DFT results

reaction Al(C2H5)(acac)* → Al(acac)* + C2H5* on Al-terminated Ni2Al3(10-11), acac: acetylacetonate
functional: rev-vdW-DF2
remark: the saddle has no imaginary mode on a rigid slab
r(Al···C) of the scissile bond in the transition structure: 2.46 Å
net adsorbate charge at the transition state from Bader analysis: -1.95 e
zero-point vibrational energy correction to the forward reaction barrier: -0.03 eV

reaction AlCpI2* → AlI2* + (Cp)* on Al-terminated NiAl(100)
functional: rev-vdW-DF2
r(Al···C) of the scissile bond in the transition structure: 2.94 Å
rigid-slab imaginary frequency at the first-order saddle point, given as a positive number: 58 1/cm
net adsorbate charge at the transition state from Bader analysis: -2.72 e
zero-point vibrational energy correction to the forward reaction barrier: 0.01 eV

the reaction Al(CH3)2Cl* → Al(CH3)Cl* + CH3* on Al-terminated θ-CuAl2(001) precovered with 1.1 iPr-amd per nm², 1.83 nm² cell, iPr-amd: N,N'-diisopropylacetamidinate
functional: rev-vdW-DF2
r(Al···C) of the scissile bond in the transition structure: 2.73 Å
rigid-slab imaginary frequency at the first-order saddle point, given as a positive number: 90 1/cm
net adsorbate charge at the transition state from Bader analysis: -0.62 e
zero-point vibrational energy correction to the forward reaction barrier: 0.01 eV

the reaction Al(CH3)* → Al* + CH3* on Al/Rh-terminated RhAl(110) precovered with 5.9 Al(CH3) per nm², 1.01 nm² cell
functional: rev-vdW-DF2
remark: the barrier may be too high, as the path starts above the reactants' lowest state; the saddle has no imaginary mode on a rigid slab
r(Al···C) of the scissile bond in the transition structure: 3.12 Å
net adsorbate charge at the transition state from Bader analysis: -0.18 e
zero-point vibrational energy correction to the forward reaction barrier: -0.03 eV

Al(C$_2$H$_5$)$_3$* → Al(C$_2$H$_5$)$_2$* + C$_2$H$_5$* step on Al-terminated Al$_3$Ti(110) already holding 5.0 C$_2$H$_5$* per nm², slab cell with a surface area of 1.4 nm²
functional: rev-vdW-DF2
remark: the layer rearranges into a higher form than its reference, and a lower one may exist; further bonds break past the saddle
r(Al···C) of the scissile bond in the transition structure: 2.64 Å
rigid-slab imaginary frequency at the first-order saddle point, given as a positive number: 106 1/cm
zero-point vibrational energy correction to the forward reaction barrier: 0.08 eV

step Al(CH$_3$)$_3$I* + ZrI$_3$* → Al(CH$_3$)$_2$I* + Zr(CH$_3$)I$_3$* on ZrAl$_3$(110) (D0_23 structure, Al-terminated)
functional: rev-vdW-DF2
remark: the saddle is only one stage's, and another may be higher; the barrier may be too low, as DFT didn't follow the whole path; DFT didn't follow the whole path
r(Al···C) of the scissile bond in the transition structure: 3.27 Å
TS C···Zr distance (bond formation): 2.62 Å
rigid-slab imaginary frequency at the first-order saddle point, given as a positive number: 28 1/cm
net adsorbate charge at the transition state from Bader analysis: -1.20 e
zero-point vibrational energy correction to the forward reaction barrier: 0.01 eV